Simulation summary

- tungsten adatom on the silicon/tungsten-terminated (110) face of WSi2 (C11b), surface reconstruction not considered: PBEsol (remark: the same calculation in r2SCAN missed its lab check on pure metals' adatoms; its lowest form is W on Si's site plus Si adatom; this ideal face wouldn't be stable in equilibrium; may not be converged with the cell's size) diffusion activation energy Q = E_f + E_m along [-110], stoichiometric crystal at 300 °C 4.06 eV, diffusion activation energy Q = E_f + E_m across [-110], stoichiometric crystal at 300 °C 4.03 eV